As measured, CdS (P63mc) has an ionisation energy of 7.21 eV.
Q: What does vdW-DF-cx give for the (11-20) surface plane of hexagonal CdS (#194) (7.6 Å film)?
A: The IP is 6.33 eV.

Q: What does rVV10 give for a 2D slab of orthorhombic MoSeTe (#62) (2 layers)?
A: The CBM depth below vacuum is 4.10 eV.

Q: What does DFT-PBEsol give for Sb substituting for Ge (site 2 of 2) in Pt2Ge (P31m) (1 in 9)?
A: The N(E) within ~0.4 eV of EF is 0.195 states/eV per atom.

Q: What does DFT-PBEsol give for the (001) surface of diamond-cubic Ge (Fd-3m) (10.0 Å film, hydrogen-capped)?
A: The CBM depth below vacuum is 3.61 eV.

Task: estimate the DFT-PBEsol result for zinc substituting for gallium (site 1 of 2) in trigonal InGaAlP3 (#156) (1 in 6).
Answer: lattice parameter a 3.932 Å, cell parameter along the c axis 19.58 Å, avg. dopant–NN distance (4 neighbors) 2.385 Å and volumetric strain based on volume per atom -0.330 %

Task: estimate the rVV10 result for trigonal In2CS (#156) (remark: doubtful: it includes the strain energy of another functional's geometry).
Answer: enthalpy of formation 0.22 eV per atom

Q: What does DFT-PBE give for the (010) surface plane of monoclinic ordered Mg0.4Cd0.6Se0.2Te0.8 (#8) (6.9 Å film)?
A: The IP is 5.52 eV.

Task: estimate the SevenNet-0 (machine-learned potential) result for tetragonal ordered Cs0.5Li0.5Cl (#129).
Answer: volume 29.4 Å³ per atom